silicon (100)-(2×1) with a single hydrogen on each dimer atom, etch step (*Si)2(*SiH)SiH + H(g) → (*Si)(*SiH)SiH2 + *Si• (H• breaking the Si-Si back bond), lateral cell area of 1.18 nm²; r²SCAN+rVV10 (remark: this method missed its lab check on barriers; no saddle was found; semilocal DFT tends to lower or remove radicals' barriers); activation barrier (from the start of the path) 0.00 eV
amorphous HfO2 with 6.7 OH/nm², reaction AlMe3 → AlMe2* + Me* (AlMe3 = trimethylaluminium), lateral cell area: 1.19 nm²; r²SCAN+rVV10 (remark: this method missed its lab check on barriers; one patch of a glass that a learned potential made); activation barrier (from the adsorbed state) 0.62 eV; transition-state energy (relative to the separated reactants) -1.10 eV
methylated a-SiO2 representing SiOCH, with surface densities of 2.8 nm⁻² for Si-CH3 and 1.4 nm⁻² for OH, reaction HCOOH → O2CH* + H* (by O-H scission, opening one of the surface's Si-O bonds), lateral cell area: 1.45 nm²; r²SCAN+rVV10 (remark: this method missed its lab check on barriers; one patch of a glass that a learned potential made; the slab may have a lower form); activation barrier (from the adsorbed state) 1.66 eV; transition-state energy (relative to the separated reactants) 0.87 eV
bare (10-10) surface of β-Si3N4, etch step *NH + HBr(g) → Br (on 1 Si) + *NH-H (HBr splitting its H-Br bond; once the site has reacted with 1 HBr), periodic slab with a lateral area of 1.32 nm²; rev-vdW-DF2//r²SCAN+rVV10 (remark: not checked against measurements; a barrierless path may exist); activation barrier (from the adsorbed state) 0.00 eV; transition-state energy (relative to the separated reactants) -0.47 eV